Simulation summary

| compound | space group | case | method | remark | result |
|---|---|---|---|---|---|
| one Ru atom on free-standing monolayer 1H-MoS2 with Nb in place of one Mo | - | - | RPBE on r²SCAN+rVV10 geometries | the same calculation in r2SCAN+rVV10 missed its lab check | binding energy (at its deepest site, against the free atom, positive if bound) 3.24 eV; energy relative to the free atom (at the transition state for passing through) 0.25 eV; energy relative to an adatom on the pristine sheet (at its deepest site) -0.98 eV; energy relative to an adatom on the pristine sheet (at the transition state for passing through) 2.51 eV |
| Cu | Fm-3m | In-Pd pair (In on Cu's site and Pd on Cu's site), 108-site supercell, 4.41 Å apart, on lattice sites 4.37 Å apart, sharing 2 host neighbours | r2SCAN | this method missed its lab check on indium's pairs in Cu and Ag | binding energy (positive if they attract) 0.008 eV |
| one V atom on free-standing graphene with a six-atom hole (one ring) | - | - | RPBE on r²SCAN+rVV10 geometries | the same calculation in r2SCAN+rVV10 missed its lab check | binding energy (at its deepest site, against the free atom, positive if bound) 7.58 eV; energy relative to an adatom on the pristine sheet (at its deepest site) -6.92 eV |
| single Au adatom on suspended graphene with a six-atom vacancy formed by removing one hexagonal ring | - | - | HSE06+rVV10 on r²SCAN+rVV10 geometries | the same calculation in r2SCAN+rVV10 missed its lab check | binding energy (at its deepest site, against the free atom, positive if bound) 5.64 eV; energy relative to an adatom on the pristine sheet (at its deepest site) -5.33 eV |
| one Au atom on defect-free freestanding single-layer 1H-MoS2 | - | - | r²SCAN+rVV10 | this method missed its lab check | binding energy (at its deepest site, against the free atom, positive if bound) 1.04 eV; energy relative to the free atom (at the transition state for passing through) 5.10 eV; energy relative to bulk Au (at its deepest site) 2.77 eV; energy relative to bulk Au (at the transition state for passing through) 8.92 eV |
| single Rh atom on freestanding 1T-PtS2 monolayer with one S vacancy in the top S layer | - | - | r²SCAN+rVV10 | this method missed its lab check | binding energy (at its deepest site, against the free atom, positive if bound) 4.82 eV; energy relative to the free atom (at the transition state for passing through) -2.08 eV; energy relative to bulk Rh (at its deepest site) 0.97 eV; energy relative to bulk Rh (at the transition state for passing through) 3.71 eV; energy relative to an adatom on the pristine sheet (at its deepest site) -1.81 eV; energy relative to an adatom on the pristine sheet (at the transition state for passing through) 0.92 eV |
| K on free-standing graphene with a 21.8° tilt GB (5-7 defects) | - | - | HSE06+rVV10 on r²SCAN+rVV10 geometries | the same calculation in r2SCAN+rVV10 missed its lab check | binding energy (at its deepest site, against the free atom, positive if bound) 1.85 eV; energy relative to the free atom (at the transition state for passing through) 12.48 eV; energy relative to an adatom on the pristine sheet (at its deepest site) -0.52 eV; energy relative to an adatom on the pristine sheet (at the transition state for passing through) 13.81 eV |
| Al | Fm-3m | Ru_Al-H_i pair, supercell of 108 sites, pair distance 4.41 Å, 1 shared host neighbour, H with 4 neighbouring Al | PBEsol on rescaled r²SCAN geometries | not checked against measurements; takes r2SCAN's k-mesh correction, which is too large for this functional | binding energy (positive if they attract) -0.008 eV |
| Au single atom + V_S(top) in free-standing 1H-TaS2 monolayer | - | - | rev-vdW-DF2 | the same calculation in r2SCAN+rVV10 missed its lab check | binding energy (at its deepest site, against the free atom, positive if bound) 3.64 eV; energy relative to the free atom (at the transition state for passing through) 0.51 eV; energy relative to bulk Au (at its deepest site) -0.27 eV; energy relative to bulk Au (at the transition state for passing through) 3.88 eV; energy relative to an adatom on the pristine sheet (at its deepest site) -1.87 eV; energy relative to an adatom on the pristine sheet (at the transition state for passing through) 2.28 eV |
| one V atom on free-standing monolayer 1T-SnS2 with one S vacancy in the upper face | - | - | HSE06+rVV10 on r²SCAN+rVV10 geometries | the same calculation in r2SCAN+rVV10 missed its lab check | binding energy (at its deepest site, against the free atom, positive if bound) 6.13 eV; energy relative to the free atom (at the transition state for passing through) -3.52 eV; energy relative to an adatom on the pristine sheet (at its deepest site) -2.08 eV; energy relative to an adatom on the pristine sheet (at the transition state for passing through) 0.53 eV |
| one Cr atom on free-standing graphene with a divacancy whose 4 rim atoms are replaced by O | - | - | HSE06+rVV10 on r²SCAN+rVV10 geometries | the same calculation in r2SCAN+rVV10 missed its lab check | binding energy (at its deepest site, against the free atom, positive if bound) 1.15 eV; energy relative to an adatom on the pristine sheet (at its deepest site) -0.89 eV |
| single Ta atom on S-deficient freestanding monolayer 1T-PtS2, with a closest pair of S atoms removed from the top and bottom surfaces | - | - | r²SCAN+rVV10 | this method missed its lab check; the empty opening is metastable; a lower state that displaces an atom of the sheet isn't counted | binding energy (at its deepest site, against the free atom, positive if bound) 8.58 eV; energy relative to bulk Ta (at its deepest site) -0.28 eV |